DFT (r2SCAN) run on amorphous Ga2O3, Ga atom (neighbours O at 1.89, 1.91, 2.05 and 2.13 Å; nearest metal Ga at 3.10 Å; 1.77 Å from the defect) with the most spin in its sphere at an O vacancy (charge +1; the missing O was bonded to 3 Ga; nearest metals Ga at 1.8 Å, Ga at 1.9 Å, Ga at 2.6 Å, Ga at 3.1 Å and Ga at 3.5 Å) (remark: not checked against measurements; a learned potential made the glass; this method's Ga and In couplings were 30 to 70% too small in two measured radicals; the isotropic part lacks core polarization; this form is never the stable one in HSE06) finished: Ga-69 isotropic HFCC = 2622 MHz, ⁶⁹Ga hyperfine tensor eigenvalue closest to zero = 2564 MHz, principal ⁶⁹Ga hyperfine coupling constant of intermediate magnitude = 2567 MHz, ⁶⁹Ga hyperfine coupling Azz (largest-magnitude principal value) = 2735 MHz
DFT (r2SCAN) run on amorphous oxide of Ga and Zn in the atomic ratio 2:1, Ga atom (neighbours O at 1.80, 1.82, 1.88 and 2.00 Å; nearest metal Ga at 2.68 Å; 2.4 Å from the defect) at an O vacancy (charge +1; the missing O was bonded to 3 Ga; nearest metals Ga at 1.7 Å, Ga at 2.4 Å, Zn at 3.3 Å, Zn at 3.4 Å and Ga at 3.5 Å) (remark: not checked against measurements; a learned potential made the glass; this method's Ga and In couplings were 30 to 70% too small in two measured radicals; the isotropic part lacks core polarization; this form is never the stable one in HSE06) finished: Ga-69 isotropic HFCC = 60.4 MHz, ⁶⁹Ga hyperfine tensor eigenvalue closest to zero = 48.0 MHz, principal ⁶⁹Ga hyperfine coupling constant of intermediate magnitude = 51.1 MHz, ⁶⁹Ga hyperfine coupling Azz (largest-magnitude principal value) = 82.0 MHz